DFT results

With HSE06-D3(BJ)//r2SCAN+rVV10 with a ωB97M-V cluster correction, we obtain for the etch step (*Ge)2(*GeH)SiH + H2O(g) → (*Ge)(*GeH)SiH(OH) + *GeH (H2O breaking the Si-Ge back bond) on H-covered Si0.5Ge0.5(100) surface (2×1, 1 H on each dimer atom) (at the Si atom initially bonded to one H (1.49 Å) and three Ge (2.38, 2.39, 2.45 Å), 2.39 Å bond cleaved, 1.22 nm² surface cell) (remark: not checked against measurements; one random arrangement of the alloy) an adsorption energy before reaction (negative if bound) of -0.24 eV and a reaction energy (from the separated reactants to the product) of -0.05 eV.

With rev-vdW-DF2//r2SCAN+rVV10, we obtain for the reaction N-H* + SiH3(NiPr2) → N-SiH3* + HNiPr2 (first ligand exchange) on α-cristobalite SiO2(101) with 4.9 NH2 per nm² (1.63 nm² cell) (remark: not checked against measurements; the surface is metastable, as it has a lower form) an adsorption energy before reaction (negative if bound) of -0.61 eV, a reaction energy (from the separated reactants to the separated products) of -0.33 eV, a reaction energy (from the separated reactants to the adsorbed products, before desorption) of -0.52 eV and a desorption energy of the gaseous product of 0.19 eV.

With rev-vdW-DF2//r2SCAN+rVV10, we obtain for the etch step Br2(g) → Br (held as an anion, near the surface but with no covalent bond to it) + Br (on its neighbour Si and the site's own Si), with the surface's Si-Si (the named bond) parted (the first reaction of Br2 near the Si-Si back bond of (*Si)2SiBr2; once the site has reacted with 1 Br2) on dimer-reconstructed Si(100)-(2×1) surface with each dimer atom capped by one Br (surface area of 1.18 nm² per cell) (remark: not checked against measurements; includes the strain of a crowded layer; one ligand starts as a bridge to another atom) an adsorption energy before reaction (negative if bound) of -0.32 eV and a reaction energy (from the separated reactants to the product) of 0.86 eV.

Calculations on the reaction N-H* + MoF6 → N-MoF5* + HF (first ligand exchange) on β-Si3N4(0001) substrate with reactive-site densities of 6.0 NH2/nm² and 6.0 NH/nm² (A = 1.50 nm² per surface cell) with HSE06-D3(BJ)//r2SCAN+rVV10 with a ωB97M-V cluster correction (remark: not checked against measurements) yield an adsorption energy before reaction (negative if bound) of -1.07 eV.

With ωB97M-V//r2SCAN+rVV10, we obtain for the reaction O-H* + Hf(OMe)4 → O-Hf(OMe)3* + MeOH (first ligand exchange) on hydroxylated monoclinic HfO2(-111), with 2.3 terminal OH and 2.3 bridging OH per nm² (1.31 nm² cell) (remark: not checked against measurements) an adsorption energy before reaction (negative if bound) of -4.28 eV, a reaction energy (from the separated reactants to the separated products) of -2.71 eV, a reaction energy (from the separated reactants to the separated products, at the best site found) of -3.11 eV, a reaction energy (from the separated reactants to the adsorbed products, before desorption) of -3.70 eV and a desorption energy of the gaseous product of 1.00 eV.